formula, system, method, remark, result
gaseous AsMe2(NHtBu), name: (tert-butylamino)dimethylarsine, G0W0@ωB97X-D3(BJ)//ωB97X-D3(BJ), not checked against measurements, "binding energy of the occupied level numbered 13 from the HOMO, degenerate sets counted once 22.2 eV; binding energy of the occupied level numbered 14 from the HOMO, degenerate sets counted once 22.9 eV; binding energy of the occupied level numbered 15 from the HOMO, degenerate sets counted once 24.2 eV; binding energy of the occupied level numbered 16 from the HOMO, degenerate sets counted once 27.3 eV"
gaseous WF5(NHtBu), name: (tert-butylamido)pentafluorotungsten, G0W0@ωB97X-D3(BJ)//ωB97X-D3(BJ), not checked against measurements, "binding energy of the occupied level numbered 13 from the HOMO, degenerate sets counted once 15.9 eV; binding energy of the occupied level numbered 14 from the HOMO, degenerate sets counted once 16.0 eV; binding energy of the occupied level numbered 15 from the HOMO, degenerate sets counted once 16.2 eV; binding energy of the occupied level numbered 16 from the HOMO, degenerate sets counted once 16.3 eV; binding energy of the occupied level numbered 17 from the HOMO, degenerate sets counted once 17.0 eV; binding energy of the occupied level numbered 18 from the HOMO, degenerate sets counted once 17.5 eV"
gaseous SiF2(SH), name: difluoro(sulfanyl)silicon, G0W0@ωB97X-D3(BJ)//ωB97X-D3(BJ), not checked against measurements, "binding energy of the occupied level numbered 13 from the HOMO, degenerate sets counted once 17.8 eV; binding energy of the occupied level numbered 14 from the HOMO, degenerate sets counted once 19.5 eV; binding energy of the occupied level numbered 15 from the HOMO, degenerate sets counted once 23.6 eV; binding energy of the occupied level numbered 16 from the HOMO, degenerate sets counted once 37.7 eV"
gaseous Sb(OEt)2, name: diethoxoantimony, G0W0@ωB97X-D3(BJ)//ωB97X-D3(BJ), not checked against measurements, "binding energy of the occupied level numbered 13 from the HOMO, degenerate sets counted once 15.0 eV; binding energy of the occupied level numbered 14 from the HOMO, degenerate sets counted once 15.7 eV; binding energy of the occupied level numbered 15 from the HOMO, degenerate sets counted once 15.8 eV; binding energy of the occupied level numbered 16 from the HOMO, degenerate sets counted once 16.1 eV; binding energy of the occupied level numbered 17 from the HOMO, degenerate sets counted once 17.6 eV; binding energy of the occupied level numbered 18 from the HOMO, degenerate sets counted once 17.9 eV"
gaseous VCl3(NMe2), name: trichloro(dimethylamido)vanadium, G0W0@ωB97X-D3(BJ)//ωB97X-D3(BJ), not checked against measurements, "binding energy of the occupied level numbered 13 from the HOMO, degenerate sets counted once 13.2 eV; binding energy of the occupied level numbered 14 from the HOMO, degenerate sets counted once 14.3 eV; binding energy of the occupied level numbered 15 from the HOMO, degenerate sets counted once 14.9 eV; binding energy of the occupied level numbered 16 from the HOMO, degenerate sets counted once 16.3 eV; binding energy of the occupied level numbered 17 from the HOMO, degenerate sets counted once 16.6 eV; binding energy of the occupied level numbered 18 from the HOMO, degenerate sets counted once 16.9 eV"
gaseous TiCp(NH2)2, name: diamido(cyclopentadienyl)titanium, G0W0@ωB97X-D3(BJ)//ωB97X-D3(BJ), not checked against measurements, "binding energy of the occupied level numbered 13 from the HOMO, degenerate sets counted once 25.2 eV; binding energy of the occupied level numbered 14 from the HOMO, degenerate sets counted once 26.9 eV"
gaseous W(vinyl)Cl5, name: pentachloro(vinyl)tungsten, G0W0@ωB97X-D3(BJ)//ωB97X-D3(BJ), not checked against measurements, "binding energy of the occupied level numbered 13 from the HOMO, degenerate sets counted once 14.8 eV; binding energy of the occupied level numbered 14 from the HOMO, degenerate sets counted once 15.2 eV; binding energy of the occupied level numbered 15 from the HOMO, degenerate sets counted once 15.2 eV; binding energy of the occupied level numbered 16 from the HOMO, degenerate sets counted once 16.2 eV; binding energy of the occupied level numbered 17 from the HOMO, degenerate sets counted once 19.5 eV; binding energy of the occupied level numbered 18 from the HOMO, degenerate sets counted once 24.5 eV"
gaseous WCl5(OH2), name: aquapentachlorotungsten, G0W0@ωB97X-D3(BJ)//ωB97X-D3(BJ), not checked against measurements, "binding energy of the occupied level numbered 13 from the HOMO, degenerate sets counted once 13.8 eV; binding energy of the occupied level numbered 14 from the HOMO, degenerate sets counted once 14.2 eV; binding energy of the occupied level numbered 15 from the HOMO, degenerate sets counted once 14.9 eV; binding energy of the occupied level numbered 16 from the HOMO, degenerate sets counted once 15.7 eV; binding energy of the occupied level numbered 17 from the HOMO, degenerate sets counted once 17.8 eV; binding energy of the occupied level numbered 18 from the HOMO, degenerate sets counted once 21.2 eV"
gaseous AlCl(OiPr), name: chloro(isopropoxo)aluminium, G0W0@ωB97X-D3(BJ)//ωB97X-D3(BJ), not checked against measurements, "binding energy of the occupied level numbered 13 from the HOMO, degenerate sets counted once 22.6 eV; binding energy of the occupied level numbered 14 from the HOMO, degenerate sets counted once 24.7 eV; binding energy of the occupied level numbered 15 from the HOMO, degenerate sets counted once 24.7 eV; binding energy of the occupied level numbered 16 from the HOMO, degenerate sets counted once 30.6 eV"
gaseous V(tBu)Cl3, name: (tert-butyl)trichlorovanadium, G0W0@ωB97X-D3(BJ)//ωB97X-D3(BJ), not checked against measurements, "binding energy of the occupied level numbered 13 from the HOMO, degenerate sets counted once 13.3 eV; binding energy of the occupied level numbered 14 from the HOMO, degenerate sets counted once 13.4 eV; binding energy of the occupied level numbered 15 from the HOMO, degenerate sets counted once 14.1 eV; binding energy of the occupied level numbered 16 from the HOMO, degenerate sets counted once 14.6 eV; binding energy of the occupied level numbered 17 from the HOMO, degenerate sets counted once 15.1 eV; binding energy of the occupied level numbered 18 from the HOMO, degenerate sets counted once 16.2 eV"
gaseous Pt(C2Me2)(CO)2, name: (2-butyne)dicarbonylplatinum, G0W0@ωB97X-D3(BJ)//ωB97X-D3(BJ), not checked against measurements, "binding energy of the occupied level numbered 13 from the HOMO, degenerate sets counted once 16.6 eV; binding energy of the occupied level numbered 14 from the HOMO, degenerate sets counted once 16.6 eV; binding energy of the occupied level numbered 15 from the HOMO, degenerate sets counted once 19.2 eV; binding energy of the occupied level numbered 16 from the HOMO, degenerate sets counted once 22.0 eV; binding energy of the occupied level numbered 17 from the HOMO, degenerate sets counted once 23.6 eV; binding energy of the occupied level numbered 18 from the HOMO, degenerate sets counted once 25.0 eV"